compound	case	theory	remark	quadrupole coupling C_Q of ⁷¹Ga [MHz]
amorphous InGaZnO4	Ga atom (bonded to 4 O; 3.52 Å from the defect) at interstitial H (charge +1; as a hydroxyl; nearest metals Zn at 2.5 Å, Ga at 2.5 Å, In at 2.6 Å, In at 3.4 Å and In at 3.4 Å)	LAK on r²SCAN geometries	such values missed their lab check; a learned potential made the glass	-11.4